DFT results

uncoated MgO(100) substrate, ordered monolayer of the thiol C8H18S (R-SH → RS* + H*, R = octyl, H* on a surface anion), packing density 4.55 molecules/nm², 2 per supercell / BEEF-vdW on rev-vdW-DF2 geometries (remark: this kind of calculation missed its lab check; such changes were mostly too negative; protons moved, so the layer isn't quite the equation's product) / work function shift ΔΦ on coating (vacuum-level step, excluding band bending): 0.76 eV
isolated S adatom on the bare AlN(10-10) surface / DFT-PBEsol (remark: not checked against measurements) / adsorption energy referenced to the isolated gas-phase atom (negative if bound): -3.871 eV
wurtzite ZnO (space group P63mc), Co on Zn's site, net spin 4 μB at charge +1 and 3 μB at charge 0 / DFT-HSE06 / charge-state transition level (+/0) referenced to the VBM: 1.10 eV / charge-state transition level (+/0) under the CBM: 1.45 eV
amorphous In-Ga-Zn-O (In:Ga:Zn = 1:1:2), Ga atom (bonded to 4 O at 1.81 to 1.86 Å), pristine, quenched model 7 / HSE06 on r2SCAN geometries (remark: such values missed their lab check; a learned potential made the glass) / C_Q (e²qQ/h) of ⁷¹Ga: 10.0 MHz
θ-Al<sub>2</sub>O<sub>3</sub> (space group C2/m, #12), N atom occupying an O lattice site adjacent to a Ga atom occupying an Al lattice site, charge 0, spin 1/2, on the Al site with 4 O at a mean 1.77 Å and the O site with 3 Al at a mean 1.79 Å, about C1 symmetry, nucleus: O with 3 Al at 1.76 to 1.89 Å, 2.6 Å from the atom with the most spin / DFT-HSE06 / ¹⁷O isotropic hyperfine coupling constant: -22.3 MHz / ¹⁷O dipolar hyperfine coupling T (A∥ = a<sub>iso</sub> + 2T): -9.76 MHz / ¹⁷O quadrupole coupling constant: 3.10 MHz / asymmetry of the EFG tensor: 0.39 / site spin magnetisation (Voronoi-cell integration): 0.055 electrons / s contribution to the site's PAW-sphere spin magnetisation: 0.003 electrons
gas-phase dissociation Pt(MeCp)HMe2⁻ (rearranged) → Pt(MeCp)Me2⁻ + H / ωB97M-V//ωB97X-D3(BJ) (remark: not checked against measurements) / energy change on dissociation at 0 K: 1.38 eV
bilayer of a-HfO<sub>2</sub> on top of a-SiO<sub>2</sub>, Si atom (bonded to 1 H at 1.45 Å and 3 O at 1.63 to 1.64 Å; bonded to the added H; 0.2 Å into the amorphous SiO2 from the interface) at interstitial H (charge -1; 0.4 Å into the amorphous SiO2 from the interface) in a stack / PBEsol ΔSCF on HSE06 geometries (remark: atoms' shifts narrowly missed their lab check; one small model of the interface; includes a wider rearrangement of the stack; the frozen core made Si's shifts 12% too large in test molecules) / Si 2p CLS vs. the same atom with the defect absent: -0.86 eV / Si 2p binding-energy shift excluding final-state screening, vs. the same atom with no defect: -0.88 eV / core-hole screening contribution to the Si 2p shift with respect to the same atom in the absence of the defect: 0.02 eV
β-Si3N4 (space group P63/m), Al on Si's site next to Si on N's site, in its lowest form at each charge / DFT-r2SCAN (remark: the pair may not be bound; its two charges lie on unlike sites or axes; not checked against measurements) / charge-state transition level (0/2-) referenced to the VBM: 3.03 eV / ∂(ε(0/-2) − E<sub>VBM</sub>)/∂P: -12 meV/GPa / d[E<sub>C</sub> − ε(0/-2)]/dP: 27 meV/GPa
(110) face of bare tantalum, ordered monolayer of the carboxylic acid C7H5F9O2 (R-COOH → RCOO* + ½ H2, R = 1H,1H,2H,2H-perfluorohexyl), packing density 3.72 molecules/nm², 2 per supercell / BEEF-vdW on rev-vdW-DF2 geometries (remark: not checked against measurements; a carboxylate has bent over, and binds through its carbon too) / grafting energy per molecule from the vapour onto the ungrafted surface (favourable when negative): -3.50 eV
elementary step AlClI* → AlCl* + I* on the Al/Cu-terminated θ-CuAl<sub>2</sub>(101) surface / rev-vdW-DF2 (remark: this method puts whole depositions too far uphill) / energy change of the surface reaction, each species adsorbed on its own: -0.21 eV
V_Ga near the SiO<sub>2</sub>/Al<sub>0.25</sub>Ga<sub>0.75</sub>N interface on the polar faces of Al<sub>0.25</sub>Ga<sub>0.75</sub>N, 3.9 Å into the Al0.25Ga0.75N from interface 2, the N face, (000-1), of Al0.25Ga0.75N against SiO2, at a site bonded to 4 N, Fermi level at the VBM of Al0.25Ga0.75N, against α-Ga / DFT-r2SCAN (remark: one site in one model; the defect moves or rebonds away from this site; includes a wider rearrangement of the stack; not converged with the cell's size; not checked against measurements) / ΔH<sub>f</sub> (q = +4): 5.79 eV
CuAu-I ordered In<sub>0.5</sub>Ga<sub>0.5</sub>As (space group P-4m2, #115), As-on-Ga antisite defect, total magnetic moment 0 μB for q = +2 and 1 μB for q = +1 / HISS (remark: this method missed its lab check) / charge-state transition level (2+/+) referenced to the VBM: 0.44 eV / charge-state transition level (2+/+) under the CBM: 0.50 eV
Ge-doped AlN (P63mc, 1.39% of Al sites substituted, 6.7×10²⁰ cm⁻³), neutral dopants on a regular lattice, r2SCAN cell of the dopant-free crystal, SOC off / LAK on r2SCAN geometries (remark: not checked against measurements) / mean energy of the majority-spin Ge p level in the conduction band (above the valence band edge): 6.03 eV / bottom of the majority-spin Ge p level in the conduction band (above the valence band edge): 5.89 eV / top of the majority-spin Ge p level in the conduction band (above the valence band edge): 6.09 eV / filling of the majority-spin Ge p level in the conduction band: 0.0 % / share on Ge of the majority-spin Ge p level in the conduction band: 31 %
zinc-blende GaAs (space group F-43m, #216), Si atom occupying a Ga lattice site adjacent to an O atom occupying an As lattice site, charge +1, spin 1/2, about C1 symmetry, nucleus: Ga with 3 As at 2.45 to 2.48 Å, with the most spin / DD-PBE0 on HSE06 geometries (remark: this charge is never the stable one) / site spin magnetisation (Voronoi-cell integration): 0.355 electrons
Sr-substituted polar orthorhombic ZrO<sub>2</sub> with Sr on 6.25% of cation sites and 3.12% of the O sites vacant to compensate it, (001) layer, +2% biaxial strain, one quasi-random Zr<sub>30</sub>Sr<sub>2</sub>O<sub>62</sub> structure, lowest polarization-inversion path found with no constraint on the path, 32 formula units / HSE06 on r2SCAN+rVV10 geometries / computed band-gap energy (at the transition state): 5.10 eV
amorphous In-Zn oxide (In:Zn = 1:2), Zn atom (bonded to 4 O at 1.92 to 2.12 Å), defect-free, quenched sample 4 / HSE06 on r2SCAN geometries (remark: such values missed their lab check; a learned potential made the glass) / QCC C_Q for Zn-67: -25.7 MHz